First-principles data

LAK on r2SCAN geometries run on GaAlAs2 (P-4m2) with C on 6.25% of the As sites (1.4×10²¹ cm⁻³), ordered alloy, periodic array of neutral dopants, at the undoped r2SCAN lattice, no spin-orbit coupling (remark: not checked against measurements) finished: band velocity relative to the undoped band's (corrected for the array's band folding, at the Fermi surface) = 0.97, spectral weight kept by the unfolded band (at the Fermi surface) = 91 %, share of the band on C (at the Fermi surface) = 2.1 %, share of the band on the replaced atom before doping (at the Fermi surface) = 4.7 %
DFT-r2SCAN run on ZnTe (F-43m) at 6.25% Cu occupancy of the Zn site (1.1×10²¹ Cu atoms per cm³), periodic array of neutral dopants, at the undoped r2SCAN+rVV10 lattice, no spin-orbit coupling (remark: not checked against measurements; the mass is rough, as the band is strongly mixed) finished: band velocity relative to the undoped band's (corrected for the array's band folding, at the Fermi surface) = 0.94
HSE06 on r2SCAN geometries run on selenium-doped In2O3 (Ia-3) containing 9.5×10²⁰ cm⁻³ of substitutional Se_In (3.12% of that sublattice), periodic array of neutral dopants, site beside 6 O, at the undoped r2SCAN lattice, site symmetry 1, no spin-orbit coupling (remark: not checked against measurements; another form is close in energy, and other methods may prefer it) finished: band velocity relative to the undoped band's (corrected for the array's band folding, at the Fermi surface) = 0.96, spectral weight kept by the unfolded band (at the Fermi surface) = 91 %, share of the band on Se (at the Fermi surface) = 1.4 %, share of the band on the replaced atom before doping (at the Fermi surface) = 1.6 %
LAK on r2SCAN+rVV10 geometries run on HfS2 (P-3m1) with 11.1% Ta substitution for Hf (1.7×10²¹ cm⁻³), bulk layered crystal, periodic array of neutral dopants, at the undoped r2SCAN+rVV10 lattice, no spin-orbit coupling (remark: not checked against measurements; the mass is rough, as the band is strongly mixed) finished: band velocity relative to the undoped band's (corrected for the array's band folding, at the Fermi surface) = 0.99
TASK on r2SCAN geometries run on AlN (P63mc) at a doping level of 1.3×10²¹ cm⁻³ (2.78% substitution of N by S), periodic array of neutral dopants, at the undoped r2SCAN lattice, site symmetry m, no spin-orbit coupling (remark: not checked against measurements) finished: band velocity relative to the undoped band's (corrected for the array's band folding, conduction band, at the level that one electron per dopant would reach) = 0.91, spectral weight kept by the unfolded band (conduction band, at the level that one electron per dopant would reach) = 79 %, share of the band on S (conduction band, at the level that one electron per dopant would reach) = 4.0 %, share of the band on the replaced atom before doping (conduction band, at the level that one electron per dopant would reach) = 1.0 %
DFT-r2SCAN run on S-doped AlAs (F-43m, 3.4×10²⁰ cm⁻³, 1.56% of As sites substituted), periodic array of neutral dopants, at the undoped r2SCAN lattice, no spin-orbit coupling (remark: not checked against measurements) finished: band velocity relative to the undoped band's (corrected for the array's band folding, at the Fermi surface) = 0.99, spectral weight kept by the unfolded band (at the Fermi surface) = 96 %, share of the band on S (at the Fermi surface) = 2.4 %, share of the band on the replaced atom before doping (at the Fermi surface) = 0.7 %
TASK on r2SCAN geometries run on heavily Sc-doped ZnO (P6₃mc) at a doping level of 5.9×10²⁰ cm⁻³ (1.39% of Zn replaced), periodic array of neutral dopants, at the undoped r2SCAN lattice, no spin-orbit coupling (remark: not checked against measurements) finished: band velocity relative to the undoped band's (corrected for the array's band folding, at the Fermi surface) = 0.99, spectral weight kept by the unfolded band (at the Fermi surface) = 99 %, share of the band on Sc (at the Fermi surface) = 0.5 %, share of the band on the replaced atom before doping (at the Fermi surface) = 0.7 %
DFT-r2SCAN run on α-Ga2O3 (R-3c) with Nb on 1.56% of the Ga sites (6.5×10²⁰ cm⁻³), periodic array of neutral dopants, at the undoped r2SCAN lattice, no spin-orbit coupling (remark: not checked against measurements; dopant states pin the Fermi level, so the carrier count is an estimate) finished: band velocity relative to the undoped band's (corrected for the array's band folding, conduction band, at the level that 0.5 electrons per dopant would reach) = 0.99, spectral weight kept by the unfolded band (conduction band, at the level that 0.5 electrons per dopant would reach) = 98 %, share of the band on Nb (conduction band, at the level that 0.5 electrons per dopant would reach) = 0.7 %, share of the band on the replaced atom before doping (conduction band, at the level that 0.5 electrons per dopant would reach) = 0.9 %
TASK on r2SCAN geometries run on Sn-doped GaSb (F-43m, 5.5×10²⁰ cm⁻³, 3.12% of Sb sites substituted), periodic array of neutral dopants, at the undoped r2SCAN+rVV10 lattice, no spin-orbit coupling (remark: not checked against measurements) finished: band velocity relative to the undoped band's (corrected for the array's band folding, at the Fermi surface) = 1.01, spectral weight kept by the unfolded band (at the Fermi surface) = 93 %, share of the band on Sn (at the Fermi surface) = 4.9 %, share of the band on the replaced atom before doping (at the Fermi surface) = 2.4 %
HSE06 on r2SCAN geometries run on Si3Ge (P-4m2) with a substitutional Bi concentration of 3.8×10²⁰/cm³ (3.12% of Ge lattice sites), ordered alloy, periodic array of neutral dopants, at the undoped r2SCAN lattice, no spin-orbit coupling (remark: not checked against measurements) finished: band velocity relative to the undoped band's (corrected for the array's band folding, at the Fermi surface) = 1.05, spectral weight kept by the unfolded band (at the Fermi surface) = 88 %, share of the band on Bi (at the Fermi surface) = 6.8 %, share of the band on the replaced atom before doping (at the Fermi surface) = 1.3 %
LAK on r2SCAN geometries run on heavily selenium-doped 3C-SiC (F-43m, doping concentration 1.5×10²¹ cm⁻³, 3.12% C-site substitution), periodic array of neutral dopants, at the undoped r2SCAN lattice, no spin-orbit coupling (remark: not checked against measurements; the mass is rough, as the band is strongly mixed) finished: band velocity relative to the undoped band's (corrected for the array's band folding, at the Fermi surface) = 1.02
DFT-r2SCAN run on Cd-doped AlP (F-43m, 7.6×10²⁰ cm⁻³, 3.12% of Al sites substituted), periodic array of neutral dopants, at the undoped r2SCAN lattice, no spin-orbit coupling (remark: not checked against measurements; the mass is rough, as the band is strongly mixed) finished: band velocity relative to the undoped band's (corrected for the array's band folding, at the Fermi surface) = 0.94
HSE06 on r2SCAN geometries run on Si3Ge (P-4m2) with a substitutional Bi concentration of 3.8×10²⁰/cm³ (1.04% of Si lattice sites), ordered alloy, periodic array of neutral dopants, site beside 2 Si and 2 Ge, at the undoped r2SCAN lattice, site symmetry mm2, no spin-orbit coupling (remark: not checked against measurements; another form is close in energy, and other methods may prefer it) finished: band velocity relative to the undoped band's (corrected for the array's band folding, at the Fermi surface) = 0.97, spectral weight kept by the unfolded band (at the Fermi surface) = 93 %, share of the band on Bi (at the Fermi surface) = 3.3 %, share of the band on the replaced atom before doping (at the Fermi surface) = 0.7 %
LAK on r2SCAN geometries run on cubic SrTiO3 (Pm-3m) with Hf on 3.7% of the Ti sites (6.2×10²⁰ cm⁻³), periodic array of neutral dopants, at the undoped r2SCAN lattice, no spin-orbit coupling (remark: not checked against measurements; forms that distort the whole host were lower) finished: band velocity relative to the undoped band's (corrected for the array's band folding, conduction band, at the level that one electron per dopant would reach) = 1.01, spectral weight kept by the unfolded band (conduction band, at the level that one electron per dopant would reach) = 82 %, share of the band on Hf (conduction band, at the level that one electron per dopant would reach) = 0.2 %, share of the band on the replaced atom before doping (conduction band, at the level that one electron per dopant would reach) = 3.6 %
HSE06 on r2SCAN geometries run on AlSb (F-43m) at 6.25% C occupancy of the Sb site (1.1×10²¹ C atoms per cm³), periodic array of neutral dopants, at the undoped r2SCAN+rVV10 lattice, no spin-orbit coupling (remark: not checked against measurements) finished: band velocity relative to the undoped band's (corrected for the array's band folding, at the Fermi surface) = 1, spectral weight kept by the unfolded band (at the Fermi surface) = 79 %, share of the band on C (at the Fermi surface) = 0.6 %, share of the band on the replaced atom before doping (at the Fermi surface) = 5.4 %
TASK on r2SCAN geometries run on O-doped SiGe (F-43m, 3.7×10²⁰ cm⁻³, 1.56% of Si sites substituted), ordered alloy, periodic array of neutral dopants, at the undoped r2SCAN lattice, site symmetry 3m, no spin-orbit coupling (remark: not checked against measurements; another form is close in energy, and other methods may prefer it) finished: band velocity relative to the undoped band's (corrected for the array's band folding, conduction band, at the level that one electron per dopant would reach) = 0.90, spectral weight kept by the unfolded band (conduction band, at the level that one electron per dopant would reach) = 84 %, share of the band on O (conduction band, at the level that one electron per dopant would reach) = 1.3 %, share of the band on the replaced atom before doping (conduction band, at the level that one electron per dopant would reach) = 0.7 %
TASK on r2SCAN geometries run on Si-doped AlP (F-43m, 3.8×10²⁰ cm⁻³, 1.56% of Al sites substituted), periodic array of neutral dopants, at the undoped r2SCAN lattice, no spin-orbit coupling (remark: not checked against measurements) finished: band velocity relative to the undoped band's (corrected for the array's band folding, at the Fermi surface) = 0.97, spectral weight kept by the unfolded band (at the Fermi surface) = 94 %, share of the band on Si (at the Fermi surface) = 4.4 %, share of the band on the replaced atom before doping (at the Fermi surface) = 0.8 %
r2SCAN on r2SCAN+rVV10 geometries run on hexagonal 2H-MoTe2 (P63/mmc) with Te sites 1% occupied by O (2.6×10²⁰ dopants/cm³), bulk layered crystal, periodic array of neutral dopants, at the undoped r2SCAN+rVV10 lattice, no spin-orbit coupling (remark: not checked against measurements) finished: band velocity relative to the undoped band's (corrected for the array's band folding, conduction band, at the level that one electron per dopant would reach) = 0.93, spectral weight kept by the unfolded band (conduction band, at the level that one electron per dopant would reach) = 96 %, share of the band on O (conduction band, at the level that one electron per dopant would reach) = 0.7 %, share of the band on the replaced atom before doping (conduction band, at the level that one electron per dopant would reach) = 0.2 %
HSE06 on r2SCAN geometries run on hexagonal wurtzite CdSe (P6₃mc) containing 4.9×10²⁰ Cl per cm³ on Se sites, 2.78% of them, periodic array of neutral dopants, at the undoped r2SCAN+rVV10 lattice, no spin-orbit coupling (remark: not checked against measurements) finished: band velocity relative to the undoped band's (corrected for the array's band folding, at the Fermi surface) = 0.99, spectral weight kept by the unfolded band (at the Fermi surface) = 97 %, share of the band on Cl (at the Fermi surface) = 1.5 %, share of the band on the replaced atom before doping (at the Fermi surface) = 1.5 %
DFT-r2SCAN run on GaP (F-43m) with S on 6.25% of the P sites (1.5×10²¹ cm⁻³), periodic array of neutral dopants, at the undoped r2SCAN lattice, no spin-orbit coupling (remark: not checked against measurements) finished: band velocity relative to the undoped band's (corrected for the array's band folding, at the Fermi surface) = 0.98, spectral weight kept by the unfolded band (at the Fermi surface) = 88 %, share of the band on S (at the Fermi surface) = 4.9 %, share of the band on the replaced atom before doping (at the Fermi surface) = 2.5 %
r2SCAN on r2SCAN+rVV10 geometries run on hexagonal 2H-MoS2 (P63/mmc) with S sites 1% occupied by O (3.7×10²⁰ dopants/cm³), bulk layered crystal, periodic array of neutral dopants, at the undoped r2SCAN+rVV10 lattice, no spin-orbit coupling (remark: not checked against measurements) finished: band velocity relative to the undoped band's (corrected for the array's band folding, conduction band, at the level that one electron per dopant would reach) = 0.97, spectral weight kept by the unfolded band (conduction band, at the level that one electron per dopant would reach) = 98 %, share of the band on O (conduction band, at the level that one electron per dopant would reach) = 0.2 %, share of the band on the replaced atom before doping (conduction band, at the level that one electron per dopant would reach) = 0.3 %
DFT-r2SCAN run on GaSb (F-43m) with Mg on 1.56% of the Ga sites (2.7×10²⁰ cm⁻³), periodic array of neutral dopants, at the undoped r2SCAN+rVV10 lattice, no spin-orbit coupling (remark: not checked against measurements) finished: band velocity relative to the undoped band's (corrected for the array's band folding, at the Fermi surface) = 0.97, spectral weight kept by the unfolded band (at the Fermi surface) = 97 %, share of the band on Mg (at the Fermi surface) = 0.3 %, share of the band on the replaced atom before doping (at the Fermi surface) = 0.4 %
TASK on r2SCAN geometries run on Se-doped AlP (F-43m, 7.6×10²⁰ cm⁻³, 3.12% of P sites substituted), periodic array of neutral dopants, at the undoped r2SCAN lattice, no spin-orbit coupling (remark: not checked against measurements) finished: band velocity relative to the undoped band's (corrected for the array's band folding, at the Fermi surface) = 1.02, spectral weight kept by the unfolded band (at the Fermi surface) = 89 %, share of the band on Se (at the Fermi surface) = 2.8 %, share of the band on the replaced atom before doping (at the Fermi surface) = 1.6 %
LAK on r2SCAN geometries run on Mg-doped InSb (F-43m, 9.0×10²⁰ cm⁻³, 6.25% of In sites substituted), periodic array of neutral dopants, at the undoped r2SCAN+rVV10 lattice, no spin-orbit coupling (remark: not checked against measurements) finished: band velocity relative to the undoped band's (corrected for the array's band folding, at the Fermi surface) = 0.95, spectral weight kept by the unfolded band (at the Fermi surface) = 96 %, share of the band on Mg (at the Fermi surface) = 0.6 %, share of the band on the replaced atom before doping (at the Fermi surface) = 1.4 %
HSE06 on r2SCAN geometries run on Si3Ge (P-4m2) with a substitutional O concentration of 7.5×10²⁰/cm³ (2.08% of Si lattice sites), ordered alloy, periodic array of neutral dopants, site beside 2 Si and 2 Ge, at the undoped r2SCAN lattice, site symmetry mm2, no spin-orbit coupling (remark: not checked against measurements) finished: band velocity relative to the undoped band's (corrected for the array's band folding, conduction band, at the level that one electron per dopant would reach) = 0.91, spectral weight kept by the unfolded band (conduction band, at the level that one electron per dopant would reach) = 86 %, share of the band on O (conduction band, at the level that one electron per dopant would reach) = 1.3 %, share of the band on the replaced atom before doping (conduction band, at the level that one electron per dopant would reach) = 1.5 %
TASK on r2SCAN geometries run on zirconium-doped c-SrTiO3 (Pm-3m) (Zr on 6.25% of Ti sites, 1.0×10²¹ Zr atoms per cm³), periodic array of neutral dopants, at the undoped r2SCAN lattice, no spin-orbit coupling (remark: not checked against measurements; forms that distort the whole host were lower) finished: band velocity relative to the undoped band's (corrected for the array's band folding, conduction band, at the level that one electron per dopant would reach) = 1, spectral weight kept by the unfolded band (conduction band, at the level that one electron per dopant would reach) = 78 %, share of the band on Zr (conduction band, at the level that one electron per dopant would reach) = 1.4 %, share of the band on the replaced atom before doping (conduction band, at the level that one electron per dopant would reach) = 6.1 %
HSE06 on r2SCAN geometries run on GaP (F-43m) with Ge on 3.12% of the P sites (7.7×10²⁰ cm⁻³), periodic array of neutral dopants, at the undoped r2SCAN lattice, no spin-orbit coupling (remark: not checked against measurements) finished: band velocity relative to the undoped band's (corrected for the array's band folding, at the Fermi surface) = 1, spectral weight kept by the unfolded band (at the Fermi surface) = 72 %, share of the band on Ge (at the Fermi surface) = 12 %, share of the band on the replaced atom before doping (at the Fermi surface) = 2.3 %
LAK on r2SCAN geometries run on R3m phase of InGaZnO4 with scandium impurities occupying 6.25% of the gallium lattice sites (7.7×10²⁰ per cm³), crystal with Ga and Zn in separate layers, periodic array of neutral dopants, at the undoped r2SCAN lattice, no spin-orbit coupling (remark: not checked against measurements) finished: band velocity relative to the undoped band's (corrected for the array's band folding, conduction band, at the level that one electron per dopant would reach) = 0.98, spectral weight kept by the unfolded band (conduction band, at the level that one electron per dopant would reach) = 98 %, share of the band on Sc (conduction band, at the level that one electron per dopant would reach) = 0.4 %, share of the band on the replaced atom before doping (conduction band, at the level that one electron per dopant would reach) = 1.0 %
LAK on r2SCAN geometries run on anatase TiO2 (I41/amd) doped with Si on 6.25% of the Ti sites (1.8×10²¹ cm⁻³), periodic array of neutral dopants, at the undoped r2SCAN lattice, no spin-orbit coupling (remark: not checked against measurements) finished: band velocity relative to the undoped band's (corrected for the array's band folding, conduction band, at the level that one electron per dopant would reach) = 0.96, spectral weight kept by the unfolded band (conduction band, at the level that one electron per dopant would reach) = 91 %, share of the band on Si (conduction band, at the level that one electron per dopant would reach) = 0.0 %, share of the band on the replaced atom before doping (conduction band, at the level that one electron per dopant would reach) = 6.0 %
TASK on r2SCAN+rVV10 geometries run on 2H-MoTe2 (P63/mmc) with Sb on 1% of the Te sites (2.6×10²⁰ cm⁻³), bulk layered crystal, periodic array of neutral dopants, at the undoped r2SCAN+rVV10 lattice, no spin-orbit coupling (remark: not checked against measurements; the mass is rough, as the band is strongly mixed) finished: band velocity relative to the undoped band's (corrected for the array's band folding, at the Fermi surface) = 0.96
LAK on r2SCAN geometries run on Si3Ge (P-4m2) with a substitutional N concentration of 2.5×10²⁰/cm³ (0.694% of Si lattice sites), ordered alloy, periodic array of neutral dopants, site beside 4 Si, at the undoped r2SCAN lattice, site symmetry m, no spin-orbit coupling (remark: not checked against measurements) finished: band velocity relative to the undoped band's (corrected for the array's band folding, conduction band, at the level that one electron per dopant would reach) = 0.95, spectral weight kept by the unfolded band (conduction band, at the level that one electron per dopant would reach) = 93 %, share of the band on N (conduction band, at the level that one electron per dopant would reach) = 0.4 %, share of the band on the replaced atom before doping (conduction band, at the level that one electron per dopant would reach) = 0.3 %
LAK on r2SCAN geometries run on heavily Y-doped ZnO (P6₃mc) at a doping level of 5.9×10²⁰ cm⁻³ (1.39% of Zn replaced), periodic array of neutral dopants, at the undoped r2SCAN lattice, no spin-orbit coupling (remark: not checked against measurements) finished: band velocity relative to the undoped band's (corrected for the array's band folding, at the Fermi surface) = 0.99, spectral weight kept by the unfolded band (at the Fermi surface) = 98 %, share of the band on Y (at the Fermi surface) = 0.8 %, share of the band on the replaced atom before doping (at the Fermi surface) = 0.7 %